orthorhombic AuZnBi (space group Cmcm, no. 63)
functional: rev-vdW-DF2
cell volume per atom: 22.3 Å³/atom

triclinic C₁₄H₁₄N₄O₆ (space group P-1, no. 2)
functional: r²SCAN+rVV10
calculated band gap Eg: 2.22 eV

tetragonal Ta₄V₅ (space group I4/mmm, no. 139)
functional: DFT-r2SCAN
cell volume per atom: 15.5 Å³/atom

Ag2HgSiSeTe3 (space group Cm), Cm order with 50% unlike pairs
functional: DFT-r2SCAN
cell volume per atom: 30.5 Å³/atom

trigonal Pt₃SeS₃Te₂ (space group P3m1, no. 156), P3m1 configuration, 67% heteroatomic pairs
functional: rev-vdW-DF2
electronic density of states near the Fermi level (within about 0.4 eV): 0.309 states/eV per atom
ΔE relative to the P3m1 ordered structure (33% unlike pairs): -8.588 meV atom⁻¹

orthorhombic InGa₅P₆ (space group Pmm2, no. 25)
functional: DFT-PBEsol
longest In–X distance (X = first-shell neighbor): 2.521 Å

cubic Ta₃TiMn₈Ga₄ (space group Pm-3m, no. 221)
functional: PBEsol+DMFT
calculated band gap Eg: 0.00 eV

monoclinic ZrTiS₄ (space group P2/m, no. 10), biaxial ε∥ = -3%, (100) plane
functional: rev-vdW-DF2
cell volume per atom: 19.7 Å³/atom